Calculated properties

Q: What does DFT-PBEsol give for tetragonal MnCo3Al2 (No. 123)?
A: The DOS near EF (about ±0.4 eV) is 0.598 states/eV per atom, the spin polarisation near the Fermi level is 58.34 % and the highest spin moment of any atom is 2.574 μB.

Task: estimate the AM05 result for CoNiCu4 (P4/mmm).
Answer: DOS near EF (about ±0.4 eV) 0.852 states/eV per atom, spin polarisation near the Fermi level -32.52 % and highest spin moment of any atom 1.622 μB

Q: What does DFT (LDA) give for monoclinic Mg2Zn4TeSSe4 (No. 12)?
A: The DOS near EF (about ±0.4 eV) is 0.286 states/eV per atom.

Q: What does optB88-vdW give for Ti8Fe2ZnCd (I4/mmm) (+1.5% uniaxial strain along [001])?
A: The DOS near EF (about ±0.4 eV) is 0.816 states/eV per atom.

Q: What does SCAN+rVV10 give for tetragonal ordered Mg0.5Cd0.5Sc4Zr (No. 139)?
A: The DOS near EF (about ±0.4 eV) is 1.336 states/eV per atom.

Task: estimate the rVV10 result for hexagonal ordered Hf1.5Zr0.5VN3 (No. 187).
Answer: DOS near EF (about ±0.4 eV) 0.546 states/eV per atom

Q: What does hybrid DFT (HSE06) give for orthorhombic Co2RhNi3Cd6 (No. 71) (using the Co2RhNi3Zn6 cell parameters)?
A: The DOS near EF (about ±0.4 eV) is 0.331 states/eV per atom.

Task: estimate the DFT (r2SCAN) result for monoclinic NiPtPd8Bi2 (No. 12) (at 1.5 GPa).
Answer: DOS near EF (about ±0.4 eV) 0.813 states/eV per atom